a-InGaZnO$_4$ at a low density of 5.24 g/cm³, O atom (bonded to 1 In, 1 Ga and 1 Zn at 1.87 to 2.06 Å), quenched, defect-free, sample ID 5 by DFT-r2SCAN (remark: such values missed their lab check; a learned potential made the glass) -> ¹⁷O quadrupole coupling constant (C_Q) 5.05 MHz, quadrupole asymmetry parameter η 0.32